Simulation summary

Q: What does HISS give for tetragonal MgHf$_2$Pd$_9$ (P4/mmm)?
A: The DOS within ~0.4 eV of E$_F$ is 0.216 states/eV per atom.

Q: What does r2SCAN+rVV10 give for neutral antisite iridium on the titanium sublattice in tetragonal Ti$_2$CrIr (P4/mmm) (simulation box of 32 atoms) (remark: doubtful: the cells may be in different spin or electronic states, so their differences needn't come from the stated change)?
A: The DOS within ~0.4 eV of E$_F$ is 0.622 states/eV per atom and the total spin moment per cell is 6.332 μB.

Q: What does r2SCAN meta-GGA give for orthorhombic CuNi$_2$Ag$_3$Al$_2$ (Pmm2)?
A: The DOS within ~0.4 eV of E$_F$ is 0.406 states/eV per atom and the Cu$_3$Ag$_3$Al$_2$–Ni$_3$Ag$_3$Al$_2$ mixing energy (Pmm2 endmembers as reference) is -9.231 meV atom⁻¹.

Task: estimate the BEEF-vdW result for a germanium substitutional on chromium in cubic trichromium silicide (Pm$\bar{3}$n) (site fraction 1/24).
Answer: DOS within ~0.4 eV of E$_F$ 0.743 states/eV per atom